{"formula": "4H-CSi", "case": "substitutional vanadium on the silicon site neighboring a carbon vacancy defect, 4H polytype, charge +1, spin 1, on the hexagonal site of C and the hexagonal site of Si, about C3v symmetry, nucleus: C with 3 Si at 1.86 to 1.89 Å and 1 V at 2.01 Å, 2.01 Å from the atom with the most spin, mean of 3 alike", "xc": "r2SCAN on HSE06 geometries", "local spin population from Voronoi analysis [electrons]": -0.022}
{"formula": "monoclinic HfO2", "sg": "P21/c", "case": "Si on Hf's site next to W on Hf's site, charge -1, spin 1/2, about C1 symmetry, nucleus: W with 7 O at 2.04 to 2.18 Å, part of the defect and with the most spin", "xc": "DD-PBE0 on HSE06 geometries", "remark": "may be spin-contaminated", "local spin population from Voronoi analysis [electrons]": 1.491}